Calculated properties

Formula	System	Method	Remark	Density of states within about 0.2 eV of the Fermi level [states/eV per atom]
A15 Mo3Pt	+1% equibiaxial strain in (111)	GGA-PBE	doubtful: the average over energy may be far from the value at the Fermi level itself, and can even change the other way	1.066